Calculated properties

1. NbSe2Br2 (C2/m): r2SCAN+D3(BJ) hole effective mass (harmonic mean over directions) 1.670 m₀
2. Al4BaO7 (P6_3/m, no. 176): HISS (remark: doubtful) hole effective mass (harmonic mean over directions) 3.421 m₀
3. SrCaTi2O6 (I-42m): mBEEF (remark: doubtful) hole effective mass (harmonic mean over directions) 1.754 m₀
4. PdRb2Cl3I (Amm2, no. 38): r2SCAN-L (remark: doubtful) hole effective mass (harmonic mean over directions) 2.439 m₀
5. NaAlPb2O6 (R3): DFT-r2SCAN (remark: doubtful) hole effective mass (harmonic mean over directions) 3.126 m₀
6. WGaInO6 (P-42_1m, no. 113): vdW-DF-cx hole effective mass (harmonic mean over directions) 1.884 m₀
7. TlLiCl4 (C2/m, no. 12), sheet, 3-layer stack: HSE06+D3 (remark: doubtful) hole effective mass (harmonic mean over directions) 1.391 m₀
8. SiGeC3 (Cm, no. 8): DFT-r2SCAN hole effective mass (harmonic mean over directions) 0.377 m₀, Si2C3–Ge2C3 mixing energy (Cm endmembers as reference) -1.120 meV per atom
9. AlCuSTe (Cc, no. 9): rSCAN hole effective mass (harmonic mean over directions) 0.443 m₀
10. CrMg2SrN4 (Pmn2_1, no. 31): r2SCAN+rVV10 hole effective mass (harmonic mean over directions) 1.802 m₀
11. Na2CdSiSe3S (Cm): DFT-r2SCAN hole effective mass (harmonic mean over directions) 0.834 m₀, Na2CdSiSe4–Na2CdSiS4 mixing energy (I-42m endmembers as reference) 0.978 meV per atom
12. CuMg2As2O8 (P-1, no. 2): DFT-PBEsol (remark: doubtful) hole effective mass (harmonic mean over directions) 3.677 m₀
13. Al2AgLiS4 (I-4, no. 82): rSCAN hole effective mass (harmonic mean over directions) 1.582 m₀
14. Zn2Cd3SeTe4 (I-4m2, no. 119): BEEF-vdW hole effective mass (harmonic mean over directions) 0.165 m₀
15. Sr4SiGeO8 (Cmmm, no. 65): DFT-HSE06 (remark: doubtful) hole effective mass (harmonic mean over directions) 1.402 m₀
16. Mg6SeS5 (Pm, no. 6): DFT-r2SCAN hole effective mass (harmonic mean over directions) 0.873 m₀, MgSe–MgS mixing energy (R3m endmembers as reference) 4.769 meV per atom
17. rhombohedral As2Te3, sheet, 3-layer stack: MVS hole effective mass (harmonic mean over directions) 0.340 m₀
18. BiSF (Pnma, no. 62), sheet, 1-layer: r2SCAN+D3(BJ) hole effective mass (harmonic mean over directions) 3.461 m₀
19. ordered Al0.5Ga1.5Se3 (Cm, no. 8): DFT-PBEsol hole effective mass (harmonic mean over directions) 0.415 m₀, Ga2Se3–Al2Se3 mixing energy (I41md endmembers as reference) 1.201 meV per atom
20. Al2GeTe (I-42d): DFT-r2SCAN hole effective mass (harmonic mean over directions) 0.232 m₀, Hill shear modulus 32.97 GPa, Young's modulus (Voigt–Reuss–Hill average) 82.65 GPa, elastic tensor component C11 85.58 GPa, elastic tensor component C12 40.87 GPa, elastic tensor component C13 40.31 GPa
21. SrPb2Te3 (P-3m1): DFT-PBEsol hole effective mass (harmonic mean over directions) 0.231 m₀, Hill shear modulus 23.43 GPa, Young's modulus (Voigt–Reuss–Hill average) 59.14 GPa, elastic tensor component C11 70.66 GPa, elastic tensor component C12 19.59 GPa
22. Pb3TeSeBr2 (P-1, no. 2): optPBE-vdW (remark: doubtful) hole effective mass (harmonic mean over directions) 0.449 m₀
23. MoKCs2Br6 (Fm-3m, no. 225): optPBE-vdW hole effective mass (harmonic mean over directions) 2.815 m₀, largest local magnetic moment (spin contribution) 2.449 Bohr magnetons
24. Cd2SiGePAs3 (P1, no. 1): DFT-r2SCAN hole effective mass (harmonic mean over directions) 0.147 m₀, Hill shear modulus 34.55 GPa, Young's modulus (Voigt–Reuss–Hill average) 88.65 GPa, Cd2Si2PAs3–Cd2Ge2PAs3 mixing energy (C2 endmembers as reference) -0.170 meV per atom, Poisson's ratio (Hill) 0.283, aggregate compressional wave velocity VP 4.755 km s⁻¹